compound & case & theory & remark & result \\
\hline
pristine W(110) & HfCl4 adsorbed on a full inhibitor layer of butylsilane (bound by SiH3(nBu) → SiC4H11* + ½ H2; 4.7 per nm²), less one molecule per cell,, 1.48 nm² cell & transition-state theory on r²SCAN+rVV10 & not checked against measurements; the reference layer relaxed to a lower form; with estimated vibrations & Arrhenius activation energy of molecular desorption (250 °C) 0.53 eV; log10 of the prefactor of molecular desorption in s⁻¹ (250 °C) 16.5; log10 of the rate constant of molecular desorption in s⁻¹ (150 °C) 10.1; log10 of the rate constant of molecular desorption in s⁻¹ (250 °C) 11.3; log10 of the rate constant of molecular desorption in s⁻¹ (350 °C) 12.1 \\
amorphous HfO$_2$ surface with an OH density of 6.7 nm⁻² & reaction [C6H6N]* + ZrCl4 → Cl* + [C6H6N]ZrCl3 at a full inhibitor layer of aniline (bound by aniline + OH* → C6H6N* + H2O; 4.2 per nm²), less one molecule per cell,, 1.19 nm² cell & optB88-vdW//r²SCAN+rVV10 & not checked against measurements; in the adsorbed product the ligand only bridges to the surface; one patch of a glass that a learned potential made & reaction energy (from the separated reactants to the adsorbed products) -0.82 eV \\
Mo(110)-(2×1)-O (0.5 ML, threefold hollow sites) & reaction HfCp(NMe2)3 → C11H22HfN3* + H* (by C-H scission, on the surface's metal atoms; HfCp(NMe2)3 = (cyclopentadienyl)tris(dimethylamido)hafnium), 1.12 nm² cell, gas at 10 Pa & transition-state theory on rev-vdW-DF2//r²SCAN+rVV10 & this method missed its lab check on sticking probabilities; a lower path may exist; assumes that the H is carried off; crowded by its periodic images; other bonds change too; with estimated vibrations & log10 of the net rate per site in s⁻¹, ignoring competing reactions (150 °C) 4.1; log10 of the net rate per site in s⁻¹, ignoring competing reactions (250 °C) 3.4; log10 of the net rate per site in s⁻¹, ignoring competing reactions (350 °C) 2.2; log10 of the net rate per site in s⁻¹, ignoring competing reactions (450 °C) 1.4 \\
TiN(111) capped with a complete NH layer in place of the next N layer & reaction N-H* + Ru(dmbd)(CO)3 → N-Ru(CO)3(dmbd·H)* (Ru(dmbd)(CO)3 = tricarbonyl(2,3-dimethylbutadiene)ruthenium), 0.93 nm² cell, gas at 10 Pa & transition-state theory on rev-vdW-DF2//r²SCAN+rVV10 & this method missed its lab check on sticking probabilities; a structure isn't fully relaxed; crowded by its periodic images; the path was followed in a higher electronic state; with estimated vibrations & log10 of the rate constant of the reaction from the adsorbed state in s⁻¹ (250 °C) -5.2 \\
amorphous SiO$_2$ surface with an OH density of 4.1 nm⁻² & reaction [C6H5O]* + Ru(EtCp)2 → EtCp* + [C6H5O]Ru(EtCp) (Ru(EtCp)2 = bis(ethylcyclopentadienyl)ruthenium) at a full inhibitor layer of phenol (bound by phenol + OH* → C6H5O* + H2O; 4.1 per nm²), 1.45 nm² cell, gas at 10 Pa & transition-state theory on HSE06-D3(BJ)//r²SCAN+rVV10 & not checked against measurements; from a constrained structure, not a true saddle; one patch of a glass that a learned potential made; the final products' energy is unknown; the slab has a lower form; with estimated vibrations & log10 of the net rate per site in s⁻¹, ignoring competing reactions (150 °C) -65.7; log10 of the net rate per site in s⁻¹, ignoring competing reactions (250 °C) -53.7; log10 of the net rate per site in s⁻¹, ignoring competing reactions (350 °C) -45.6 \\
clean, unfunctionalized surface of amorphous Al$_2$O$_3$ & reaction Ru(dmbd)(CO)3 → RuC9H10O3* (in which its C bonds to the surface's O; Ru(dmbd)(CO)3 = tricarbonyl(2,3-dimethylbutadiene)ruthenium), 1.11 nm² cell, gas at 10 Pa & transition-state theory on rev-vdW-DF2//r²SCAN+rVV10 & this method missed its lab check on sticking probabilities; one patch of a glass that a learned potential made & Arrhenius activation energy of the reaction from the adsorbed state (250 °C) 0.47 eV; log10 of the rate constant of the reaction from the adsorbed state in s⁻¹ (250 °C) 8.5; log10 of the reverse rate constant in s⁻¹ (250 °C) 8.8; log10 of the forward rate per site in s⁻¹, ignoring the reverse reaction (250 °C) 2.4 \\
pristine cubic TaN(100), distorted & reaction MoO2Br2 → MoO2Br* + Br*, 1.54 nm² cell & rev-vdW-DF2//r²SCAN+rVV10 & r2SCAN+rVV10 missed its lab check on barriers; a structure isn't fully relaxed; its electronic state is in doubt; other bonds change too; the ideal slab's distortion is peculiar to this cell & activation barrier (from the adsorbed state) 0.48 eV; transition-state energy (relative to the separated reactants) -5.32 eV \\
bare Cu(111) & reaction C4H11O3Si* + H2 → Si(nBu)(OH)3 + H* at a full inhibitor layer of butyltrihydroxysilane (bound by Si(nBu)(OH)3 → SiC4H11O3* + ½ H2; 5.4 per nm²), 1.48 nm² cell, gas at 10 Pa & transition-state theory on r²SCAN+rVV10 & this method missed its lab check on layers' densities and losses; may be too slow, as its settled product isn't used; other bonds change too; the reference surface relaxed to a lower form; the saddle may be that of another motion; the top comes before the co-reactant splits & log10 of the net rate per site in s⁻¹, ignoring competing reactions (150 °C) -12.4; log10 of the net rate per site in s⁻¹, ignoring competing reactions (250 °C) -9.2; log10 of the net rate per site in s⁻¹, ignoring competing reactions (350 °C) -7.3; log10 of the net rate per site in s⁻¹, ignoring competing reactions (450 °C) -5.9 \\
non-crystalline Si$_3$N$_4$ with 4.3 surface NH$_2$ and 4.3 surface NH per square nanometer & reaction N-H* + HfCl4 → N-HfCl3* + HCl at a full inhibitor layer of pinacolborane (bound by HBpin + H* → BC6H12O2* + H2; 1.7 per nm²), less one molecule per cell,, 1.16 nm² cell, gas at 10 Pa & transition-state theory on HSE06-D3(BJ)//r²SCAN+rVV10 & not checked against measurements; its edge-sharing tetrahedra may be unusually reactive; one patch of a glass that a learned potential made; the slab has a lower form; with estimated vibrations & log10 of the net rate per site in s⁻¹, ignoring competing reactions (150 °C) 1.5; log10 of the net rate per site in s⁻¹, ignoring competing reactions (250 °C) 3.9; log10 of the net rate per site in s⁻¹, ignoring competing reactions (350 °C) 4.1 \\
pristine Ru(0001) & bis(N,N'-diisopropylacetamidinato)cobalt adsorbed, 1.57 nm² cell & r²SCAN+rVV10 & the adsorbed molecule has a nearly broken bond & change in the cell's dipole moment on adsorption (positive if its positive end points outward) 1.68 e Å; change in work function on adsorption -1.97 eV; zero-point correction to the adsorption energy -0.11 eV; harmonic entropy of adsorption (250 °C, 1 bar) -350 J/(mol K) \\